* dried amorphous SiO2, with strained, exposed Si and 1.4 free OH per nm², C atom (bonded to 2 H and 2 C; one of 2 alike) of intact adsorbed butanal, coverage 0.69 per nm²: r²SCAN+rVV10 (remark: one small patch, and a learned potential made the glass; the surface is metastable, as it has a lower form; at best metastable, as a reacted form is lower) internuclear distance of the carbon-hydrogen bond 1.09 Å, minimum bond distance r_min(C–C) 1.46 Å, d_max(C–C) 1.56 Å, height above the topmost non-hydrogen atom of the adsorbate-free surface 0.9 Å